{"compound": "ordered AlP₀.₂₅As₀.₂₅Sb₀.₅", "space_group": "P3m1", "method": "r2SCAN", "lattice parameter a [Å]": 4.144, "lattice parameter c [Å]": 13.68}
{"compound": "Ag1 Al2 Cu1 Te4", "space_group": "I-42m", "method": "r2SCAN", "V/N [Å³ per atom]": 28.9}
{"compound": "As1 Mg1 Pt1 (110) surface", "space_group": "F-43m", "system": "12.8 Å film", "method": "vdW-DF-cx", "remark": "doubtful: it includes the strain energy of another functional's geometry", "surface energy σ [J/m²]": 1.09}
{"compound": "O7 Sr1 V3", "space_group": "Pmmn", "method": "TASK", "computed max. energy gap near E_F [eV]": 1.784, "computed occupied-unoccupied gap [eV]": 1.128}
{"compound": "ordered Mg₀.₂₅Zn₀.₇₅S₀.₅Te₀.₅", "space_group": "Pm", "system": "selenium substituting for sulfur (next to 1 Mg and 3 Zn), 1 in 8", "method": "r2SCAN+SOC", "remark": "doubtful: it includes the strain energy of another functional's geometry", "substitution energy E_sub [eV]": 0.21}
{"compound": "At1 F1 Pb1", "system": "germanium substituting for lead in a sheet, 1 in 8", "method": "r2SCAN", "remark": "doubtful", "EA [eV]": 4.23}
{"compound": "B2 Ba1 Ir1 Rh1 (100) surface", "space_group": "I-4m2", "system": "3.9 Å film", "method": "PBEsol", "surface energy σ [J/m²]": 1.66}
{"compound": "Fe1 Mn4 Ni4 Pt1 (110) surface", "space_group": "P4/m", "system": "4.7 Å film", "method": "HSE06", "net magnetization [μB/atom]": 2.41}
{"compound": "α-Ta₅Si₃", "system": "tin substituting for tantalum (11-fold site), 10% Sn", "method": "HSE06", "DOS within ~0.4 eV of E_F [states/eV per atom]": 0.307}
{"compound": "Ge4 Ir1 Pt1 (110) surface", "space_group": "I4₁/amd", "system": "8.4 Å film", "method": "r2SCAN", "surface energy σ [J/m²]": 1.04}
{"compound": "Ag1 Bi1 F4 (100) surface", "space_group": "I4₁md", "system": "11.5 Å film", "method": "PBEsol", "ionization energy [eV]": 5.84}
{"compound": "Rh2 Ta1 (010) surface", "space_group": "Cmmm", "system": "17.9 Å film", "method": "LDA", "computed bandgap energy [eV]": 0.00}
{"compound": "Ce2 Si7", "space_group": "Cmmm", "method": "r2SCAN", "DOS within ~0.4 eV of E_F [states/eV per atom]": 0.932}
{"compound": "Pd2Cu3", "space_group": "C2/m", "system": "Ni substituting for Pd, 1 in 12", "method": "r2SCAN", "DOS within ~0.4 eV of E_F [states/eV per atom]": 0.434}
{"compound": "Co1 Pd2 Sc4 Zn1", "space_group": "R-3m", "system": "neutral cobalt vacancy defect, 32-atom cell", "method": "PBEsol", "DOS within ~0.4 eV of E_F [states/eV per atom]": 0.740}
{"compound": "Mg2 O3 Zn1 (010) surface", "space_group": "Cmmm", "system": "19.1 Å film", "method": "LDA", "remark": "doubtful: it includes the strain energy of another functional's geometry", "surface energy σ [J/m²]": 1.09}